Computed values

Sn2P2S6 (space group P21/c), electrons / HSE06 + SOC / thermoelectric power at 600 K and a carrier density of 1e+18 cm⁻³ -580 uV/K / thermoelectric power at 600 K and a carrier density of 1e+19 cm⁻³ -382 uV/K / thermoelectric power at 600 K and a carrier density of 1e+20 cm⁻³ -188 uV/K / thermoelectric power at 600 K and a carrier density of 1e+21 cm⁻³ -53 uV/K
NaSCN (space group Pnma), conduction electrons / r2SCAN + SOC / peak thermoelectric power factor per relaxation time at room temperature 18 ×10¹⁰ W/(m K² s) / peak thermoelectric power factor per relaxation time at 600 K 42 ×10¹⁰ W/(m K² s) / peak thermoelectric power factor per relaxation time at 900 K 54 ×10¹⁰ W/(m K² s)
K2CoCr4O14·2H2O (space group P-1) / r2SCAN+U and HSE06 / frequency of the strongest IR mode 744 cm⁻¹ / IIR of the strongest band 4084 km/mol / IR intensity summed over all modes 16581 km/mol / ωLO,max 3579 cm⁻¹
CaBiO2Cl (space group P21/m) / r2SCAN / ω_max 621 cm⁻¹ / highest Γ-point LO phonon wavenumber 621 cm⁻¹ / average phonon frequency 250 cm⁻¹ / Debye temperature ΘD based on the mean phonon frequency ⟨ω⟩ 479 K / maximum phonon gap 0 cm⁻¹ / zero-point energy 46.5 meV atom⁻¹
Sm(SO4)(OH) (space group P21/c) / r2SCAN / ωLO,max 3683 cm⁻¹
Na3AlP2 (space group Ibam) / r2SCAN / temperature derivative of the valence band maximum energy at room temperature without thermal expansion 0.33 meV/K / VBM ZPR (fixed lattice) 104 meV / VB edge energy shift ΔEv at room temperature excluding lattice expansion 170 meV
MgGeAs2 (space group I-42d) / r2SCAN / per-axis rms displacement of Mg atoms from equilibrium at 298 K 0.118 Å / per-axis rms displacement of Ge atoms from equilibrium at 298 K 0.095 Å / per-axis rms displacement of As atoms from equilibrium at 298 K 0.100 Å
SrMg2(AsO4)2 (space group P-1), calculated at 600 K / r2SCAN / lattice thermal conductivity 1.7 W m⁻¹ K⁻¹ / monoisotopic lattice thermal conductivity 1.7 W m⁻¹ K⁻¹ / phonon thermal conductivity for a grain size of 100 nm 1.5 W m⁻¹ K⁻¹ / thermal diffusivity α (lattice only) 0.57 mm²/s / volumetric heat capacity at constant volume 2.92 MJ/(m³ K) / Cv-weighted anharmonic phonon linewidth as % of frequency 5.8